First-principles data

According to HISS, a (100) slab of SrZnOTe (Cmc21, orthorhombic) (10.6 Å film) has an ionization energy of 5.51 eV.

According to r2SCAN meta-GGA, the (11-20) surface of RbLiRhF6 (P312) (10.5 Å film) has an ionization energy of 6.98 eV.